First-principles data

binary-encounter-Bethe (BEB) theory on G0W0 levels//ωB97X-D3(BJ) gives gaseous i-C3F7OCH3 (name: heptafluoroisopropyl methyl ether) (remark: this method missed its lab check) a peak total electron-impact ionization cross section of 16.6 Å².
binary-encounter-Bethe (BEB) theory on Hartree-Fock orbitals with an ωB97M-V threshold predicts that gaseous Al(NEt2)3 (name: tris(diethylamido)aluminium) (remark: this method missed its lab check) has a peak total electron-impact ionization cross section of 41.2 Å².
binary-encounter-Bethe (BEB) theory on Hartree-Fock orbitals with an ωB97M-V threshold gives gaseous SiCl3(OPh) (name: trichloro(phenoxy)silane) (remark: this method missed its lab check) a peak total electron-impact ionization cross section of 23.9 Å².
binary-encounter-Bethe (BEB) theory on Hartree-Fock orbitals with an ωB97M-V threshold predicts that gaseous BMe2Cl (name: chlorodimethylborane) (remark: this method missed its lab check) has a peak total electron-impact ionization cross section of 10.7 Å².
binary-encounter-Bethe (BEB) theory on Hartree-Fock orbitals with an ωB97M-V threshold predicts that gaseous AlF2 (name: aluminium difluoride) (remark: this method missed its lab check) has a peak total electron-impact ionization cross section of 4.35 Å².
binary-encounter-Bethe (BEB) theory on G0W0 levels//ωB97X-D3(BJ) predicts that gaseous InMe(OAc) (name: (acetato)(methyl)indium) (remark: this method missed its lab check) has a peak total electron-impact ionization cross section of 15.6 Å².
binary-encounter-Bethe (BEB) theory on Hartree-Fock orbitals with an ωB97M-V threshold gives gaseous AsI3 (name: arsenic triiodide) (remark: this method missed its lab check) a peak total electron-impact ionization cross section of 19.2 Å².
binary-encounter-Bethe (BEB) theory on Hartree-Fock orbitals with an ωB97M-V threshold predicts that gaseous YCp2(SH) (name: bis(cyclopentadienyl)(sulfanyl)yttrium) (remark: not checked against measurements) has a peak total electron-impact ionization cross section of 29.5 Å² and an electron energy at the peak of the ionization cross section of 70 eV.
binary-encounter-Bethe (BEB) theory on G0W0 levels//ωB97X-D3(BJ) predicts that gaseous MeOH (name: methanol) (remark: this method missed its lab check) has a peak total electron-impact ionization cross section of 5.14 Å².
binary-encounter-Bethe (BEB) theory on G0W0 levels//ωB97X-D3(BJ) gives gaseous SiH(CF3) (name: hydrido(trifluoromethyl)silicon) (remark: this method missed its lab check) a peak total electron-impact ionization cross section of 8.59 Å².
binary-encounter-Bethe (BEB) theory on G0W0 levels//ωB97X-D3(BJ) predicts that gaseous Ti(iPr)Cl3 (name: trichloro(isopropyl)titanium) (remark: not checked against measurements) has a peak total electron-impact ionization cross section of 22.4 Å² and an electron energy at the peak of the ionization cross section of 72 eV.
binary-encounter-Bethe (BEB) theory on Hartree-Fock orbitals with an ωB97M-V threshold predicts that gaseous NiMe2(tmeda) (name: dimethyl(tetramethylethylenediamine)nickel) (remark: not checked against measurements) has a peak total electron-impact ionization cross section of 29.3 Å² and an electron energy at the peak of the ionization cross section of 82 eV.
binary-encounter-Bethe (BEB) theory on Hartree-Fock orbitals with an ωB97M-V threshold predicts that gaseous AlH(OEt) (name: ethoxohydridoaluminium) (remark: this method missed its lab check) has a peak total electron-impact ionization cross section of 10.3 Å².
binary-encounter-Bethe (BEB) theory on G0W0 levels//ωB97X-D3(BJ) gives gaseous VO(OiPr)3 (name: triisopropoxooxovanadium) (remark: not checked against measurements) a peak total electron-impact ionization cross section of 36.6 Å² and an electron energy at the peak of the ionization cross section of 80 eV.
binary-encounter-Bethe (BEB) theory on G0W0 levels//ωB97X-D3(BJ) gives gaseous In(OAc) (name: (acetato)indium) (remark: this method missed its lab check) a peak total electron-impact ionization cross section of 12.4 Å².
binary-encounter-Bethe (BEB) theory on G0W0 levels//ωB97X-D3(BJ) predicts that gaseous SiI (name: iodosilylidyne radical) (remark: this method missed its lab check) has a peak total electron-impact ionization cross section of 10.0 Å².
binary-encounter-Bethe (BEB) theory on G0W0 levels//ωB97X-D3(BJ) predicts that gaseous SiCl(OMe)3 (name: chlorotrimethoxysilane) (remark: this method missed its lab check) has a peak total electron-impact ionization cross section of 19.8 Å².
binary-encounter-Bethe (BEB) theory on G0W0 levels//ωB97X-D3(BJ) gives gaseous aniline (remark: this method missed its lab check) a peak total electron-impact ionization cross section of 17.0 Å².
binary-encounter-Bethe (BEB) theory on G0W0 levels//ωB97X-D3(BJ) predicts that gaseous IrCl2(NH2) (name: amidodichloroiridium) (remark: not checked against measurements) has a peak total electron-impact ionization cross section of 16.8 Å² and an electron energy at the peak of the ionization cross section of 70 eV.
binary-encounter-Bethe (BEB) theory on Hartree-Fock orbitals with an ωB97M-V threshold predicts that gaseous CHClI2 (name: chlorodiiodomethane) (remark: this method missed its lab check) has a peak total electron-impact ionization cross section of 15.3 Å².
binary-encounter-Bethe (BEB) theory on Hartree-Fock orbitals with an ωB97M-V threshold gives gaseous Ge(OEt)3 (name: triethoxogermanium) (remark: this method missed its lab check) a peak total electron-impact ionization cross section of 22.9 Å².
binary-encounter-Bethe (BEB) theory on G0W0 levels//ωB97X-D3(BJ) predicts that gaseous Nb(OMe)3 (name: trimethoxoniobium) (remark: not checked against measurements) has a peak total electron-impact ionization cross section of 21.3 Å² and an electron energy at the peak of the ionization cross section of 75 eV.
binary-encounter-Bethe (BEB) theory on Hartree-Fock orbitals with an ωB97M-V threshold gives gaseous [LiF]2 (name: lithium fluoride dimer) (remark: this method missed its lab check; its ionization threshold is unsure) a peak total electron-impact ionization cross section of 4.93 Å².
binary-encounter-Bethe (BEB) theory on Hartree-Fock orbitals with an ωB97M-V threshold gives gaseous SnMe2(CF3) (name: dimethyl(trifluoromethyl)tin) (remark: this method missed its lab check) a peak total electron-impact ionization cross section of 13.4 Å².